Calculated properties

Formula	Symmetry	System	Functional	Remark	Result
monoclinic HfO2	P21/c	Mg on Hf's site next to a vacancy of O, on the O site with 3 Hf neighbours at a mean 2.08 Å, net spin 1 μB at charge -1 and 0 μB at charge -2, in a metastable form at charge -2	HISS	such values missed their lab check	vertical photoionization energy for electron emission from charge state -2 1.91 eV
bare tetragonal SrTiO3(001), TiO2-ended	-	recoil ejection of Sr from the surface, kick along the outward normal to the Sr atom, which has 12 Sr-O bonds to the surface and lies 1.85 Å below the highest atom, 1.21 nm² cell at 0 K	r2SCAN+rVV10 on r2SCAN geometries	not checked against measurements	energy cost of removing a neutral strontium atom with all atomic positions fixed 11.31 eV
an extra O atom in amorphous Mo36Si18N46	-	in one cell, at the highest saddle of the easiest endless path, with nearby atoms Si 1.77, Mo 2.04, Mo 2.14, Mo 2.37, Mo 2.51, Mo 2.61 Å away, without zero-point energy	RPBE on rescaled r2SCAN geometries	not checked against measurements; for H in metallic glasses such barriers are mostly above the measured ones; a learned potential made the glass	activation energy for permeation per atom relative to triplet O₂ gas 0.36 eV
sulfur-vacancy–chlorine complex near the interface of amorphous-SiO₂-capped monolayer MoS₂	-	1.5 Å into the monolayer MoS2 from interface 1	TASK	one site in one model; shallow levels aren't counted	stable charge q (EF at the ML MoS₂ VBM) 1 e; ground-state defect charge q with εF at the monolayer MoS₂ conduction-band minimum 0.00 e
initially bare Si0.5Ge0.5(100), with buckled dimers (p(2×2)), after adsorbing 1.6 H per nm²	-	1.23 nm² cell	r2SCAN+rVV10	from a provisional projection; one random arrangement of the alloy	pre-modification mean ICOHP of intact back-bonds to Ge and Si at surface Si sites that receive 1 added H -5.58 eV; ICOHP_avg of unbroken back bonds to Ge and Si (modified surface, surface Si bonded to 1 added H) -5.29 eV
Al₈SbAs₇	F4̄3m	S-on-Sb substitution, an ordered alloy	DD-RSH-CAM	-	nearest-neighbour S–Al distance, charge state +1 2.45 Å; displacement of S from the lattice site in charge state +1 0.01 Å
wurtzite AlN	-	Sb-on-N substitution, charge -1, spin 1/2, about Cs symmetry, nucleus: N with 4 Al at 1.86 to 1.93 Å, 1.93 Å from the atom with the most spin	PBEsol on HSE06 geometries	-	a_iso(¹⁴N) 27.2 MHz; nitrogen-14 anisotropic hyperfine parameter (A∥ − a)/2 1.09 MHz; ¹⁴N nuclear quadrupole coupling constant -0.72 MHz; Voronoi spin population of the atom 0.034 electrons
gas-phase dissociation As(NEtMe)2(OH)⁻ → As(NEtMe)(OH) + NEtMe⁻	-	-	ωB97M-V//ωB97X-D3(BJ)	not checked against measurements; the ion is at best metastable	ΔE of dissociation at 0 K 1.32 eV
bixbyite Sc₂O₃	-	N–vacancy complex (N_O–V_Sc), charge +4, C1 symmetry	PBEsol at r2SCAN's lattice	-	interatomic distance d_N–O from the defect N, averaged over 2 adjacent O atoms 1.244 Å
Nb	Im-3m	Ag on Nb's site	optB86b-vdW on r2SCAN geometries	not checked against measurements	solution energy of Ag relative to bulk Ag 0.45 eV
aqueous cleavage of the Ti-N bond of Ti(OH)3-NHTi(OH)3 (a cluster model of the oxidised surface of a nitride of Ti) by water (helped by NH3)	-	3 further explicit waters, etchant at 1 mol/L, hydrolysis	ωB97M-V/SMD//B3LYP-D4	this method missed its lab check; the metal has fewer neighbors than in many solids, so may react far more easily than its film; the metal may hold too few waters; ωB97M-V's barriers on metals are below measured ones; forms with a further bridge, which can be much lower, were left out	maximum Gibbs energy rise from the reactants or any minimum to a later transition state at 25 °C 16.2 kJ/mol; decadic logarithm of the Eyring–Polanyi rate per bond in s⁻¹ at 25 °C with etchant at 1 mol dm⁻³ 9.9
vacant O site near the boundary between non-crystalline Y₂O₃ and non-crystalline SiO₂	-	3.7 Å into the amorphous Y2O3 from interface 1, at a site bonded to 3 Y	DFT-r2SCAN	one site in one model; the same calculation in HSE06 missed its lab check	Fermi level above the amorphous Y₂O₃ VBM at which charge states +1 and 0 have equal formation energy 3.33 eV